First-principles data

the gas-phase dissociative electron attachment e⁻ + Zr(NMe2)2(OH)2 → Zr(NMe2)(OH)2 + NMe2⁻ was studied in r²SCAN-D4//ωB97X-D3(BJ) (remark: not checked against measurements), where its thermochemical threshold Eth(0 K) equals 3.02 eV.
Ti-substituted SnO2 (P42/mnm, Sn-site dopant fraction x = 4.17%, N_Ti = 1.1×10²¹ cm⁻³) (regularly spaced neutral dopants, constrained to the pristine r2SCAN cell, no SO coupling) was studied in HSE06 on r²SCAN geometries (remark: not checked against measurements), where its ΔEV on doping (host-core aligned) equals 0.045 eV, its unfolded spectral weight of the valence band maximum equals 98 %, its Ti contribution to the valence band maximum equals 0.0 %, its conduction-band shift ΔEc relative to the undoped crystal, aligned at the host cores equals 0.146 eV, its band-unfolding weight of the CBM state equals 95 % and its CBM weight on Ti equals 0.6 %.